DFT results

ZnHf2C (P6_3/mmc) was studied in PET-MAD-S 1.6 (machine-learned potential), where its C44 equals 56.81 GPa, its Hill-averaged Poisson ratio equals 0.236, its polycrystalline longitudinal sound velocity equals 4.472 km s⁻¹, its polycrystalline transverse sound velocity equals 2.627 km s⁻¹ and its Debye temperature (elastic) equals 343.8 K.
Within r²SCAN+rVV10, ordered NiBr0.5Cl1.5 (P1) is found to have a V/N of 21.0 A^3/atom.
a ZnCdSeTe(010) slab (Cc) (17.2 Å film) was studied in HISS, where its electron affinity (EA) equals 3.78 eV.
Within DFT-HSE06, ordered Mg0.25Zn0.75Se (P-43m) is found to have a theoretical largest energy gap near the Fermi level of 2.649 eV and a theoretical HOMO-LUMO energy gap ΔE_HL of 2.649 eV.
an AlCuNi2(100) slab (I4/mmm) (5.6 Å film) was studied in r²SCAN+rVV10, where its N(E) within ~0.2 eV of E_F equals 0.424 states/eV per atom.
Within PET-OMat-S+D3(BJ) (machine-learned potential), BaCaAs2 (P-6m2) is found to have a ΔH_f of -1.05 eV/atom.
Within r²SCAN+SOC, a neutral boron interstitial in Al3Pt12Ta (P4/mmm) (32-atom cell, from the pure elements) (remark: doubtful: it includes the strain energy of another functional's geometry) is found to have a formation energy of 1.51 eV.
Hf substituting for Nb (site 3 of 6) in Nb2AsP (Cm) (8.33% Hf) was studied in optB88-vdW, where its N(E) within ~0.4 eV of E_F equals 0.441 states/eV per atom.